Computed values

Within r²SCAN+rVV10, a Cl atom (bonded to Ga of the surface; accepting 3 H bonds from O) of reacted SiMe3Cl (split into C3H9Si (on O) and Cl (on Ga)) on hydroxylated (010) face of beta-Ga2O3 bearing 5.8 terminal and 5.8 bridging OH groups per square nanometer (θ = 0.73 nm⁻²) (remark: other products may be lower) is found to have a Cl–Ga(surf) bond length of 2.49 Å, a min. accepted H-bond length (H···A, donor O) of 2.21 Å and a vertical distance above the highest heavy atom of the adsorbate-free surface of 0.1 Å.